HSE06-D3(BJ) on r2SCAN+rVV10 geometries predicts that a bilayer of α-In2Se3-type Ga2Te3 (fourfold side down) on α-In2Se3-type Ga2Te3 (fourfold side up) in AcBbA AbBcA stacking (stacking notation starts at the bottom, capitals mark anions) (remark: not checked against measurements; a layer's own planes slip at some shifts, so it may keep its form only by symmetry; sensitive to the layer spacing, which this method didn't relax) has a ΔE relative to AcBbA BcCaB stacking of 157.42 meV per unit cell.